Computed values

We ran r2SCAN+rVV10 on FeAl$_3$Si$_2$ (100) [Pbcn]/SnO$_2$ (101) [P4$_2$/mnm] (remark: this method failed a lab check: work of separation) and found that its ideal work of separation is 2.69 J/m^2.
When cubic VCo$_3$ in Pm$\bar{3}$m is calculated with r²SCAN, the highest magnetic moment on any atom is 1.13 μ_B, the net magnetization is 0.50 T and the absolute value of the spin polarization at E$_F$ is 93 %.
We ran r2SCAN+rVV10 on TiN (100) [Fm$\bar{3}$m]/Nb$_2$AlC (0001) [P6$_3$/mmc] and found that its ideal work of separation is 3.06 J/m^2, its shortest nearest-neighbor distance across the interface is 2.18 Å and its contact potential is -1.92 eV.
We ran HSE on tetragonal BaCdAsF in P4/nmm and found that its computed E$_g$ is 1.6 eV.
We ran r2SCAN+rVV10 on SiO$_2$ (001) [P4$_1$2$_1$2]/SrGd$_2$O$_4$ (001) [Pnma], lattice match 2 and found that its ideal work of separation is 2.50 J/m^2, its shortest nearest-neighbor distance across the interface is 1.62 Å and its interfacial dipole is 3.08 eV.
When CuInO$_2$ (01$\bar{1}$2) [R$\bar{3}$m] with a Xe (110) [Fm$\bar{3}$m] overlayer is calculated with r2SCAN+rVV10 with HSE06 band edges, the valence band offset of the film with respect to the substrate is -2.85 eV and the conduction band offset of the film with respect to the substrate is 2.43 eV.
We ran r2SCAN+rVV10 on single-layer GaSe supported on Nb$_2$CS$_2$ and found that its work per unit area to rigidly separate the interface is 0.267 J/m^2, its monolayer–substrate separation is 3.38 Å, its WF of the contact is 5.79 eV and its vacuum-level shift ΔE$_{vac}$ upon sheet adsorption is -0.291 eV.
We ran r²SCAN on orthorhombic Cr$_5$B$_6$ in Cmmm and found that its average volume per atom is 8 A^3/atom.
When AlSb (100) [F$\bar{4}$3m] with a CaS (100) [Fm$\bar{3}$m] overlayer is calculated with r2SCAN+rVV10 with HSE06 band edges, the valence band offset of the film with respect to the substrate is -1.99 eV and the conduction band offset of the film with respect to the substrate is -0.153 eV.
When orthorhombic Ti$_9$Re$_7$Ni$_2$ in Cmmm (partner: Cu(111)) is calculated with r²SCAN, the adhesion work on the Cu(111) surface (r2SCAN meta-GGA) is 3.63 J/m^2 and the adhesion-to-cohesion ratio for contact with copper (111) at the r²SCAN level is 1.16.
We ran r2SCAN+rVV10 on HfN (100) [Fm$\bar{3}$m]/Xe (100) [Fm$\bar{3}$m] and found that its shortest nearest-neighbor distance across the interface is 3.48 Å and its interfacial dipole is 0.462 eV.
We ran r2SCAN+rVV10 with HSE06 band edges on La$_2$O$_3$ (0001) [P$\bar{3}$m1] with a CaO (100) [Fm$\bar{3}$m] overlayer, lattice match 2 and found that its valence band offset of the film with respect to the substrate is 0.327 eV and its conduction band offset of the film with respect to the substrate is 0.365 eV.